Calculated properties

| Crystal | Functional | Result |
|---|---|---|
| atomic oxygen on the Tc monolayer supported on Pt(111) | the mean of r²SCAN and BEEF-vdW | O adatom adsorption energy (1/4 ML) -3.84 eV; adsorption energy E$_{ads}$ of the O added between 1/4 and 1/2 ML -3.41 eV; differential O chemisorption energy (1/2 → 1 ML) -3.03 eV; work function change at 1/4 ML -0.13 eV; perpendicular O vibrational frequency at 1/4 ML 466 1/cm; E(swapped) − E(unswapped) for the top two layers under oxygen 0.64 eV per atom |
| oxygen on a monolayer of Al on Hf(0001) at -2.5% strain | PET-MAD (a learned potential) | O adatom adsorption energy (1/4 ML) -5.62 eV; adsorption energy E$_{ads}$ of the O added between 1/4 and 1/2 ML -5.80 eV; differential O chemisorption energy (1/2 → 1 ML) -6.18 eV; perpendicular O vibrational frequency at 1/4 ML 251 1/cm |
| oxygen on a +2% strained ruthenium (0001) surface with a layer of palladium just beneath the top atomic layer | PET-MAD (a learned potential) | O adatom adsorption energy (1/4 ML) -4.14 eV; adsorption energy E$_{ads}$ of the O added between 1/4 and 1/2 ML -3.68 eV; differential O chemisorption energy (1/2 → 1 ML) -2.77 eV; perpendicular O vibrational frequency at 1/4 ML 501 1/cm |
| O on Al(111) under -4.5% strain | PET-MAD (a learned potential) | O adatom adsorption energy (1/4 ML) -5.35 eV; adsorption energy E$_{ads}$ of the O added between 1/4 and 1/2 ML -5.36 eV; differential O chemisorption energy (1/2 → 1 ML) -5.56 eV; perpendicular O vibrational frequency at 1/4 ML 443 1/cm |
| oxygen on Rh(111) at +0.7% strain | PET-MAD (a learned potential) | O adatom adsorption energy (1/4 ML) -3.00 eV; adsorption energy E$_{ads}$ of the O added between 1/4 and 1/2 ML -2.46 eV; differential O chemisorption energy (1/2 → 1 ML) -1.42 eV; perpendicular O vibrational frequency at 1/4 ML 507 1/cm |
| O on 2 ML Pt/Al(111) | r²SCAN (free layers: 3, k points: 12, layers: 6, spin orbit: False) | O adatom adsorption energy (1/4 ML) -1.28 eV; work function change at 1/4 ML -0.15 eV; perpendicular O vibrational frequency at 1/4 ML 445 1/cm |
| chemisorbed O on 1 ML Rh/Os(0001) strained by +3% | the mean of r²SCAN and BEEF-vdW | O adatom adsorption energy (1/4 ML) -1.88 eV; adsorption energy E$_{ads}$ of the O added between 1/4 and 1/2 ML -1.43 eV; differential O chemisorption energy (1/2 → 1 ML) -1.00 eV; work function change at 1/4 ML 0.43 eV; perpendicular O vibrational frequency at 1/4 ML 409 1/cm; E(swapped) − E(unswapped) for the top two layers under oxygen 0.15 eV per atom |
| O on Pt(111) under +4% strain | r²SCAN (four layers) | O adatom adsorption energy (1/4 ML) -1.60 eV; adsorption energy E$_{ads}$ of the O added between 1/4 and 1/2 ML -1.20 eV; differential O chemisorption energy (1/2 → 1 ML) -0.145 eV; perpendicular O vibrational frequency at 1/4 ML 399 1/cm |